reaction Mo((CH3)3CN)2Cl2* → Mo((CH3)3CN)2Cl* + Cl* on Mo(110) precovered with 3.4 C2H5 per nm², 1.75 nm² surface supercell by RPBE//rev-vdW-DF2 (remark: it may split as it lands; the saddle has no imaginary mode on a rigid slab) → reaction barrier measured from the adsorbed reactant 0.03 eV